{"formula": "diamond cubic Si", "case": "Nb interstitial, charge 0, spin 1/2, about C3v symmetry, nucleus: Si with 4 Si at 2.32 to 2.48 Å and 1 Nb at 2.46 Å, 2.46 Å from the atom with the most spin, mean of 3 alike", "xc": "PBEsol on HSE06 geometries", "remark": "sensitive to the k-mesh; rough, as it's sensitive to the k-mesh; the isotropic part lacks core polarization", "²⁹Si isotropic hyperfine coupling constant [MHz]": 0.18, "²⁹Si anisotropic hyperfine parameter b (with A∥ = a + 2b) [MHz]": -1.05}